Computed values

Crystal; System; Theory; Remark; Result
gas-phase reaction Rh(hfac)(chd) → Rh(hfac) + chd; chd: 1,3-cyclohexadiene, hfac: hexafluoroacetylacetonato; r²SCAN-D4//PBE0-D3(BJ); "not checked against measurements; a ground state's spin is unsure"; BDE at 298 K 345.3 kJ/mol
free-standing (100) slab of monoclinic (P21/c) ZrO2 with 6 cation layers; 1 H2O adsorbed on each surface per 28 Å² cell; PBEsol on r²SCAN+rVV10 geometries; the same calculation in r2SCAN+rVV10 missed its lab check; "specific surface energy (mean of both faces, relative to the crystal and free H2O at 0 K) 0.6 J m⁻²; reaction energy per H2O taken up by the bare film (negative if exothermic) -1.660 eV"